Calculated properties

compound & space group & case & method & remark & result \\
\hline
dissociation step *CH3OH → *CH3 + *OH on Br/Mo(110) with 6.2 Br atoms per nm² already on the surface & - & 1.12 nm² cell & RPBE//rev-vdW-DF2 & not checked against measurements & reaction energy (each species adsorbed separately) -1.08 eV \\
wurtzite ZnO & - & copper substitutional on zinc, charge 0, spin 1/2, about Cs symmetry, nucleus: O with 3 Zn at 1.96 to 1.97 Å and 1 Cu at 2.01 Å, 2.01 Å from the atom with the most spin & r2SCAN on HSE06 geometries & its structure isn't quite that of the measured centre; in a test radical the isotropic part was over 25% off the all-electron value & isotropic ¹⁷O hyperfine coupling a -7.11 MHz; axial ¹⁷O hyperfine coupling b (A∥ = a + 2b) -6.13 MHz \\
hydroxylated monoclinic HfO2(001), with 7.6 bridging OH per nm² & - & etch step *Hf + *OH + HF(g) → *Hf-F + H2O(g) (HF turning OH into H2O), 1.06 nm² cell & r2SCAN+rVV10 & not checked against measurements; the barrier may be largely the molecule's release from another site & activation barrier (from the adsorbed state) 0.29 eV; transition-state energy (relative to the separated reactants) -0.50 eV; reverse barrier (from the adsorbed products) 0.40 eV \\
α-Al2O3 & - & interstitial tungsten atom, charge 0 & r²SCAN & such values missed their lab check & initial-state O 1s binding-energy shift from the perfect crystal (mean over 6 atoms 2.2 Å from the defect's centre) 0.09 eV; initial-state O 1s binding-energy shift from the perfect crystal (one atom 3.3 Å from the defect's centre) -0.05 eV; initial-state O 1s binding-energy shift from the perfect crystal (mean over 4 atoms 3.6 Å from the defect's centre) 0.38 eV \\
SiCl2F adsorbed on NiSi(111) exposing both Ni and Si atoms & - & - & rev-vdW-DF2 & - & shortest bond from adsorbate Si to surface Si 2.35 Å; F-Si bond length within the adsorbate 1.61 Å; longest Si-Cl bond length within the adsorbate 2.07 Å \\
gas-phase dissociation TaCpCl4⁺ → TaCpCl3 + Cl⁺ & - & - & ωB97M-V//ωB97X-D3(BJ) & not checked against measurements & dissociation energy at 0 K 7.01 eV \\
the Σ17 (410)[001] symmetric tilt grain boundary in rock-salt ZrN & - & - & r²SCAN & not checked against measurements & grain boundary energy 2.247 J/m²; excess volume per area 1.19 Å \\
gaseous RuMeF2⁻ & - & triplet, anion of: difluoro(methyl)ruthenium & PBE0-D3(BJ)//ωB97X-D3(BJ) & the singlet is spin-contaminated, so the true gap is probably about twice this & electronic energy of the singlet relative to the triplet 0.40 eV \\
4H-SiC & P63mc & Be on C's site, on the quasi-cubic site of C, net spin 0 μB at charge +2 and 1 μB at charge +1, in a metastable form at charge +1 & HISS & it has rearranged away from the named sites; one charge is never the lowest (negative U); such barriers missed their lab check, and real ones can be far lower & Marcus capture barrier (electron capture at charge +2) 0.85 eV; classical capture barrier from the configuration-coordinate curves (hole capture at charge +1) 0.72 eV; Marcus capture barrier (hole capture at charge +1) 0.67 eV \\
HF2⁻-induced Si–O scission of Si(NHSiH3)2(OH)-OSiH3 (SiON cluster model) in water & - & 3 further explicit waters, etchant at 1 mol/L, associative path & ωB97M-V/SMD//B3LYP-D4 & this method missed its lab check & Gibbs energy of the reactant complex relative to the separated reactants (25 °C) 19.9 kJ/mol; Gibbs energy of the first transition state relative to the separated reactants (Si-F forms, 25 °C) 41.5 kJ/mol; Gibbs energy of the intermediate relative to the separated reactants (adduct, 25 °C) 27.6 kJ/mol; Gibbs energy of the second transition state relative to the separated reactants (Si-O breaks and H transfer, 25 °C) 45.6 kJ/mol; Gibbs energy of the product complex relative to the separated reactants (25 °C) 3.0 kJ/mol \\
HfZrO4 & No. 7 & carbon–carbon defect pair (C_O–C_O), polar orthorhombic phase, Hf and Zr in alternate (001) planes, charge +2, on the O site with 2 Hf at 2.04 to 2.13 Å and 1 Zr at 2.17 Å and the O site with 2 Hf at 2.04 to 2.14 Å and 1 Zr at 2.17 Å, atom: C with 1 C at 1.25 Å, 2 Hf at 2.29 to 2.45 Å and 1 Zr at 2.42 Å, part of the defect & HSE06 ΔSCF on r2SCAN geometries & such values missed their lab check & core-level C 1s binding-energy shift (relative to C on O's site at charge -2) 4.39 eV \\
amorphous SiO2 surface with an OH density of 4.1 nm⁻² & - & reaction O-SiMe(OMe)2* + H2O → O-SiMe(OH)(OMe)* + MeOH (co-reactant's ligand exchange; following O-H* + SiMe(OMe)3 → O-SiMe(OMe)2* + MeOH; the grafted Si is bonded to one O of the surface), 1.45 nm² cell & transition-state theory on ωB97M-V//r2SCAN+rVV10 with a CCSD(T) cluster correction & r2SCAN+rVV10 missed its lab check on barriers; one patch of a glass that a learned potential made & log10 of the rate constant of crossing the barrier in s⁻¹ (from the adsorbed state, 300 °C) 1.3; log10 of the rate constant of crossing the barrier in s⁻¹ (from the adsorbed state, 400 °C) 2.7 \\